We ran DFT (LDA) on the (100) CuZrP2 surface (P4/nmm) (8.9 Å thick layer) (remark: doubtful: it includes the strain energy of another functional's geometry) and found that its specific surface energy is 1.69 J m⁻².

We ran MS-B86bl on CePdCd (P-62m) and found that its DOS within ~0.2 eV of E_F is 1.737 states/eV per atom, its near-E_F spin polarization is 57.19 % and its largest local magnetic moment (spin contribution) is 0.753 μ_B.